First-principles data

Na2K2OI2 in I4/mmm, under +5.4% shear between [100] and [001]
functional: SevenNet-l3i5 (machine-learned potential)
energy difference ΔE with respect to the unstrained lattice: 1.698 meV atom⁻¹
τ_shear: 0.326 GPa

FeVO4 in Cmcm, +0.75% shear strain between [010] and [001]
functional: PET-OMat-S (machine-learned potential)
energy difference ΔE with respect to the unstrained lattice: 0.135 meV atom⁻¹
τ_shear: 0.432 GPa